Formula  Space group  Case  Method  Remark  Result
near-interfacial H_i defect in an a-HfO2/a-In2O3 stack  -  2.1 Å into the amorphous HfO2 from interface 1, bonded to 1 O at charge +1, bonded to 2 Hf + 1 In at charge -1  TASK  one site in one model; one charge is only metastable; not converged with the cell's size; its depth differs with its charge; the same calculation in HSE06 missed its lab check  (+1/-1) charge transition level above the a-In2O3 VBM 3.01 eV
amorphous Ga-Zn oxide (Ga:Zn = 1:2)  -  O atom (bonded to 2 Ga and 1 Zn; 3.79 Å from the defect) at interstitial H (charge +1; as a hydroxyl; nearest metals Zn at 2.3 Å, Zn at 2.4 Å, Ga at 2.6 Å, Zn at 2.7 Å and Zn at 3.1 Å)  HSE06 on r2SCAN geometries  such values missed their lab check; a learned potential made the glass; includes a lasting rearrangement of the glass  C_Q(¹⁷O) 3.99 MHz
InGaZnO4 (amorphous)  -  16 O atoms (those within 4 Å of the defect) at an O vacancy with one H 2.2 Å away (charge -1; as H on metal; the missing O was bonded to 1 Ga and 2 Zn; the metals nearest to the vacant site are Zn at 1.6 Å, Ga at 1.7 Å, Zn at 1.7 Å, Zn at 2.7 Å and Zn at 3.3 Å)  DFT (r2SCAN)  not checked against measurements; a learned potential made the glass; it may ionize in a larger cell; metals trap two of the electrons, and in HSE06 such forms are almost never as stable as charge +1; without the cell's charged background, about 0.2 eV higher per unit of positive charge  site-averaged initial-state O 1s CLBE shift relative to the same sites without the defect -0.09 eV
the aqueous oxidation of the Ge-Ge bond of GeH(GeH3)(OH)-GeH3 (a cluster model of germanium) by H2O2 with HCl  -  3 further explicit waters, etchant at 1 mol/L, its parts already together, multistep oxidation  ωB97M-V/SMD//B3LYP-D4  this method missed its lab check; no saddle was found, so a constrained structure stands in for it  first transition-state free energy referenced to the reactants at infinite separation (germanium–oxygen bond formation, 25 °C) 14.1 kJ/mol
o-HfO2  #29  complex formed by a titanium atom occupying a hafnium lattice site and a magnesium atom occupying a hafnium lattice site (Ti_Hf–Mg_Hf), charge -1, spin 1/2, about C1 symmetry  DD-PBE0 on HSE06 geometries  this charge is never the stable one; the electron may be partly the host's own  summed spin population Σρ(Hf) -0.02 electrons; summed spin population Σρ(Mg) -0.01 electrons; summed spin population Σρ(O) 1.03 electrons; summed spin population Σρ(Ti) 0.00 electrons
gaseous Ru(HCOO)(acac)(CO)2  -  acac: acetylacetonate  ωB97X-D3(BJ)  -  μ_tot 2.89 D
a-InGaZnO (In:Ga:Zn = 2:1:2)  -  In atom (bonded to 6 O; to 5 O without the defect; 2.57 Å from the defect) at an O vacancy holding two H (charge +2; as one H on metal and a hydroxyl; the missing O was bonded to 1 In, 1 Ga and 1 Zn; nearest metals Ga at 1.7 Å, In at 2.3 Å, Zn at 2.4 Å, In at 3.3 Å and Zn at 3.4 Å)  HSE06 on r2SCAN geometries  such values missed their lab check, which had only other elements; a learned potential made the glass  ¹¹⁵In NQCC (C_Q) 167 MHz
initially adsorbate-free Cu(111) slab with H added at an areal density of 4.6 nm⁻²  -  recoil ejection of Cu from the surface, kick along the outward normal to the Cu atom, which has 9 Cu-Cu and 2 Cu-H bonds to the surface and lies 0.91 Å below the highest atom, 0.66 nm² cell at 0 K, one trajectory after a recoil of 5.359 eV  r2SCAN molecular dynamics  -  upward displacement of the Cu atom at 132.06 fs 3.50 Å; upward displacement of the Cu atom at 184.88 fs 4.02 Å